When P replacing S (PS) (next to 2 Sn and 1 Ti) in Sn3TiS8 (R-3m, rhombohedral) (1 of 16 replaced) is calculated with DFT-LDA (remark: doubtful), the net spin moment of the cell is 0.000 μB and the largest spin moment on one atom is 0.000 μB.
We ran rVV10+U on S substituting for O (site 1 of 2) in Na5PuO6 (C2/m) (1 in 18) and found that its net spin moment of the cell is 3 μB and its largest spin moment on one atom is 1.606 μB.
When Cl replacing O (Cl_O) (site 1 of 3) in V3O7 (Pmmn, orthorhombic) (1 of 28 replaced) is calculated with r2SCAN+D3(BJ), the net spin moment of the cell is 5 μB and the largest spin moment on one atom is 1.344 μB.
When a neutral Cd vacancy (VCd) (site 1 of 6) in Cd6S4SeTe (P3m1, trigonal) (periodic cell with 36 atoms) is calculated with r²SCAN (remark: doubtful: the moment doesn't fit the electron count, so bands are partly filled on this k-mesh), the net spin moment of the cell is 1.032 μB and the largest spin moment on one atom is 0.236 μB.
When B substituting for Zn in wurtzite ZnS (1 in 18) is calculated with DFT-LDA (remark: doubtful), the net spin moment of the cell is 0.234 μB and the largest spin moment on one atom is 0.044 μB.
When a neutral F interstitial in KNbO3 (Amm2) (30-atom cell) is calculated with GGA-PBEsol, the net spin moment of the cell is 1 μB and the largest spin moment on one atom is 0.481 μB.
We ran r²SCAN on a neutral O vacancy (VO) (next to 1 Bi, 1 In and 1 Ru) in BiIn2RuO8 (Cmmm, orthorhombic) (periodic cell with 24 atoms) (remark: doubtful: the cells may be in different spin or electronic states, so their differences needn't come from the stated change) and found that its net spin moment of the cell is 4.046 μB and its largest spin moment on one atom is 1.567 μB.
When a neutral H vacancy (VH) in H4CoO2Br2 (C2/m, monoclinic) (periodic cell with 27 atoms) is calculated with GGA-PBEsol, the net spin moment of the cell is 10 μB.
When Sb replacing Hg (SbHg) in HgLiCsTe2 (I-4m2, tetragonal) (1 of 5 replaced) is calculated with r2SCAN+D3(BJ), the net spin moment of the cell is 1 μB and the largest spin moment on one atom is 0.171 μB.
We ran r²SCAN on a neutral La vacancy (site 2 of 2) in La3ScO6 (Amm2) (30-atom cell) (remark: doubtful) and found that its net spin moment of the cell is 3 μB.
We ran r²SCAN on neutral interstitial Ga (Ga_i) in AlGaBaS4 (P4/nbm, tetragonal) (periodic cell with 28 atoms) and found that its net spin moment of the cell is 1 μB.
We ran r²SCAN on Ba replacing Hf (BaHf) in scheelite HfGeO4 (1 of 4 replaced) and found that its net spin moment of the cell is 2 μB and its largest spin moment on one atom is 0.278 μB.
When a neutral Bi vacancy (VBi) in BiCsO2 (C2/c, monoclinic) (periodic cell with 32 atoms) is calculated with SOGGA11, the net spin moment of the cell is 1 μB and the largest spin moment on one atom is 0.225 μB.
We ran GGA-PBEsol on Zn replacing Ga (ZnGa) (site 2 of 2) in Al3Ga2Sc3N8 (P3m1, trigonal) (1 of 6 replaced) (remark: doubtful: the cell isn't fully relaxed) and found that its net spin moment of the cell is 0.716 μB and its largest spin moment on one atom is 0.106 μB.
We ran r2SCAN+D3(BJ) on Si substituting for P in LaPO4 (P6222) (1 in 6) and found that its net spin moment of the cell is 1 μB and its largest spin moment on one atom is 0.182 μB.
We ran PBEsol+U on neutral interstitial Pb (Pb_i) in Cr2PbK2O8 (R-3m, rhombohedral) (periodic cell with 26 atoms) and found that its net spin moment of the cell is 2 μB and its largest spin moment on one atom is 1.120 μB.
We ran r²SCAN on a neutral Ge vacancy (VGe) in In2CdGeN4 (I-42m, tetragonal) (periodic cell with 32 atoms) and found that its net spin moment of the cell is 4 μB and its largest spin moment on one atom is 0.617 μB.
When Ge replacing W (GeW) in tetragonal WBaO4 (x_Ge = 25%) is calculated with OFR2, the net spin moment of the cell is 2 μB and the largest spin moment on one atom is 0.513 μB.
We ran r²SCAN on Cd replacing Sc (CdSc) (site 2 of 2) in GaInScN3 (P3m1, trigonal) (1 of 6 replaced) (remark: doubtful) and found that its net spin moment of the cell is 0.428 μB and its largest spin moment on one atom is 0.100 μB.
We ran r²SCAN on a neutral H interstitial in Cs3H2Br (P-3m1) (24-atom cell) and found that its net spin moment of the cell is 1 μB and its largest spin moment on one atom is 0.034 μB.
When W substituting for Zr in ZrV2O7 (Pa-3) (1 in 4) is calculated with r²SCAN (remark: doubtful), the net spin moment of the cell is 0.500 μB and the largest spin moment on one atom is 0.105 μB.
When a neutral Sb-on-Ga antisite (SbGa) (site 6 of 7) in Ga7As2Sb5 (Cm, monoclinic) (periodic cell with 42 atoms) is calculated with ωB97X (remark: doubtful: the run may have ended in a false, metastable or unconverged electronic or spin state), the net spin moment of the cell is 0.442 μB and the largest spin moment on one atom is 0.049 μB.
We ran TASK on Te substituting for I (site 3 of 3) in CuInBrI3 (P1) (1 in 15) and found that its net spin moment of the cell is 1 μB and its largest spin moment on one atom is 0.323 μB.
When a neutral Si vacancy (VSi) (site 3 of 5) in SnSi3 (P-4m2, tetragonal) (periodic cell with 24 atoms) is calculated with HSE12 (remark: doubtful), the net spin moment of the cell is 0.000 μB.